Simulation summary

compound; space group; functional; remark; energy of mixing ΔE_mix (reference states: FeIn2S4 and FeSc2S4, both in space group Fd-3m) [meV per atom]
Fe2Sc3InS8; R-3m; PBEsol; doubtful: it includes the strain energy of another functional's geometry; 14.88